{"compound": "BaSr₃NiO₅", "space_group": "R3m", "method": "r2SCAN+U", "volume [Å³/atom]": 16}